According to r2SCAN+rVV10, monoclinic Ac2NSBr (C2/m) has an average volume of actinium atoms by Bader partitioning of 25.4 Å^3, an average volume of nitrogen atoms by Bader partitioning of 19.9 Å^3, an average volume of sulfur atoms by Bader partitioning of 30.8 Å^3 and an average volume of bromine atoms by Bader partitioning of 39.0 Å^3. According to r2SCAN+U, NiSbO2 (R-3m) has an average volume of nickel atoms by Bader partitioning of 8.8 Å^3, an average volume of antimony atoms by Bader partitioning of 19.4 Å^3 and an average volume of oxygen atoms by Bader partitioning of 11.8 Å^3. At the DFT-r2SCAN level, orthorhombic ScCo5Zn7 (Imm2) shows an average volume of scandium atoms by Bader partitioning of 11.4 Å^3, an average volume of cobalt atoms by Bader partitioning of 13.0 Å^3 and an average volume of zinc atoms by Bader partitioning of 13.9 Å^3. According to r2SCAN+rVV10, monoclinic C14H10N2 (P21/c) has an average volume of carbon atoms by Bader partitioning of 10.3 Å^3, an average volume of hydrogen atoms by Bader partitioning of 5.7 Å^3 and an average volume of nitrogen atoms by Bader partitioning of 14.2 Å^3. According to r2SCAN+rVV10, C10H6BrN3S (P-1) has an average volume of carbon atoms by Bader partitioning of 10.4 Å^3, an average volume of hydrogen atoms by Bader partitioning of 6.5 Å^3, an average volume of nitrogen atoms by Bader partitioning of 12.6 Å^3, an average volume of sulfur atoms by Bader partitioning of 24.2 Å^3 and an average volume of bromine atoms by Bader partitioning of 35.7 Å^3. At the DFT-r2SCAN level, tetragonal Dy2MgSi2 (P4/mbm) shows an average volume of dysprosium atoms by Bader partitioning of 18.6 Å^3, an average volume of magnesium atoms by Bader partitioning of 11.7 Å^3 and an average volume of silicon atoms by Bader partitioning of 29.5 Å^3. According to DFT-r2SCAN, tetragonal La5Ga3 (P4/ncc) has an average volume of lanthanum atoms by Bader partitioning of 28.6 Å^3 and an average volume of gallium atoms by Bader partitioning of 32.4 Å^3. According to r2SCAN+rVV10, orthorhombic C7H6NNaO3S2 (P212121) has an average volume of sodium atoms by Bader partitioning of 8.4 Å^3, an average volume of carbon atoms by Bader partitioning of 10.9 Å^3, an average volume of oxygen atoms by Bader partitioning of 17.7 Å^3, an average volume of nitrogen atoms by Bader partitioning of 16.3 Å^3, an average volume of hydrogen atoms by Bader partitioning of 5.2 Å^3 and an average volume of sulfur atoms by Bader partitioning of 18.7 Å^3. At the r2SCAN+rVV10 level, tetragonal Tl2CeSe2Cl2 (I4/mmm) shows an average volume of thallium atoms by Bader partitioning of 34.7 Å^3, an average volume of cerium atoms by Bader partitioning of 18.4 Å^3, an average volume of selenium atoms by Bader partitioning of 33.7 Å^3 and an average volume of chlorine atoms by Bader partitioning of 36.7 Å^3. At the DFT-r2SCAN level, BaGaGe (P-6m2) shows an average volume of barium atoms by Bader partitioning of 29.2 Å^3, an average volume of gallium atoms by Bader partitioning of 24.5 Å^3 and an average volume of germanium atoms by Bader partitioning of 29.4 Å^3. At the DFT-r2SCAN level, tetragonal TbRu2Si2 (I4/mmm) shows an average volume of terbium atoms by Bader partitioning of 16.2 Å^3, an average volume of ruthenium atoms by Bader partitioning of 19.3 Å^3 and an average volume of silicon atoms by Bader partitioning of 14.0 Å^3. According to DFT-r2SCAN, Sr2CuAu3Ga4 (P-4m2) has an average volume of strontium atoms by Bader partitioning of 18.8 Å^3, an average volume of copper atoms by Bader partitioning of 18.0 Å^3, an average volume of gold atoms by Bader partitioning of 27.5 Å^3 and an average volume of gallium atoms by Bader partitioning of 17.5 Å^3. At the DFT-r2SCAN level, orthorhombic TiP4O12 (Pbcn) shows an average volume of titanium atoms by Bader partitioning of 6.8 Å^3, an average volume of phosphorus atoms by Bader partitioning of 2.9 Å^3 and an average volume of oxygen atoms by Bader partitioning of 16.9 Å^3. At the DFT-r2SCAN level, tetragonal Ba2PdGa4Ge3 (P-4m2) shows an average volume of barium atoms by Bader partitioning of 25.9 Å^3, an average volume of palladium atoms by Bader partitioning of 23.5 Å^3, an average volume of gallium atoms by Bader partitioning of 19.0 Å^3 and an average volume of germanium atoms by Bader partitioning of 24.3 Å^3. At the r2SCAN+rVV10 level, La6SiP2Se3 (C2/m) shows an average volume of lanthanum atoms by Bader partitioning of 23.1 Å^3, an average volume of silicon atoms by Bader partitioning of 35.0 Å^3, an average volume of phosphorus atoms by Bader partitioning of 32.7 Å^3 and an average volume of selenium atoms by Bader partitioning of 34.0 Å^3. According to DFT-r2SCAN, orthorhombic LaCoCuAl5 (Imm2) has an average volume of lanthanum atoms by Bader partitioning of 22.6 Å^3, an average volume of cobalt atoms by Bader partitioning of 29.9 Å^3, an average volume of copper atoms by Bader partitioning of 26.7 Å^3 and an average volume of aluminum atoms by Bader partitioning of 11.7 Å^3.